According to DFT (PBEsol), yttrium monoantimonide in F4̄3m has a calculated widest gap near the Fermi level of 1.349 eV and a calculated gap between filled and empty levels of 1.349 eV. According to hybrid DFT (HSE06), LiH₂OBr in Cmcm has a calculated widest gap near the Fermi level of 5.937 eV and a calculated gap between filled and empty levels of 5.937 eV. According to DFT (PBE), V_Sn[0] in SnSi₄C₅ in I4̄m2 (50 atoms per supercell) has a calculated widest gap near the Fermi level of 0.660 eV and a calculated gap between filled and empty levels of 0.660 eV. According to PBEsol+D3(BJ), Pᵢ[0] in GaAl₅P₆ in Pm (24 atoms per supercell) has a calculated widest gap near the Fermi level of 0.237 eV and a calculated gap between filled and empty levels of 0.000 eV. At the LAK level, Nb_Ti in cubic strontium titanium trioxide (on 1 of 8 sublattice sites) shows a calculated widest gap near the Fermi level of 2.523 eV and a calculated gap between filled and empty levels of 0.000 eV. When undoped SrTiO3 (cubic perovskite, Pm-3m) is measured, the band gap is 3.2 eV. According to HSE06@PBE, InGaAl₂O₆ in Cm has a calculated widest gap near the Fermi level of 4.278 eV and a calculated gap between filled and empty levels of 4.278 eV. According to PBE0@PBE, a neutral Se vacancy in Zn4SeS3 in P-43m (32-atom cell) has a calculated widest gap near the Fermi level of 3.479 eV and a calculated gap between filled and empty levels of 3.479 eV. At the PBE0 level, Znᵢ[0] in ScZnAlO₄ in R3m (28 atoms per supercell) shows a calculated widest gap near the Fermi level of 3.032 eV and a calculated gap between filled and empty levels of 2.866 eV. At the DFT (PBEsol) level, Ge_Sb (6-fold site) in a sheet of diantimony triselenide (doped with 12.5% germanium) shows a calculated widest gap near the Fermi level of 0.552 eV and a calculated gap between filled and empty levels of 0.000 eV. At the r2SCAN+D3(BJ) level, LiCa4GaAs4 in Cm shows a calculated widest gap near the Fermi level of 0.544 eV and a calculated gap between filled and empty levels of 0.544 eV. At the hybrid DFT (HSE06) level, Al₄As₃Sb in Cm (at a (101̄0) biaxial strain of +1.2%, indices referred to the ordered structure's axes) shows a calculated widest gap near the Fermi level of 1.170 eV and a calculated gap between filled and empty levels of 1.170 eV. According to HSE06@PBE, defect chalcopyrite cadmium aluminum sulfide has a calculated widest gap near the Fermi level of 3.989 eV and a calculated gap between filled and empty levels of 3.989 eV. As measured, CdAl2S4 (I-4) has a band gap of 4.2 eV (tetragonal, approximate).